{"formula": "amorphous SiO2 with 4.1 OH per nm²", "case": "ethanethiol adsorbed, 1.45 nm² cell, gas at 10 Pa", "xc": "transition-state theory on rev-vdW-DF2//r2SCAN+rVV10", "remark": "not checked against measurements; one patch of a glass that a learned potential made; the slab has a lower form", "log10 of the equilibrium fractional coverage by the intact molecule, ignoring reactions (250 °C)": -5.1}
{"formula": "Ta at the coincidence interface of Ru(0001) with TiN(001)", "case": "one solute atom per 1.01 nm², matched at 16:11 surface cells, rotated by 4.3°, TiN strained by 3.1% and -0.2%", "xc": "DFT (r2SCAN)", "remark": "not checked against measurements; an idealized interface, with no sites tried inside the TiN", "free-surface segregation energy from a substitutional site in bulk Ru (negative if bound) (solute on the TiN fracture surface) [eV]": 4.59}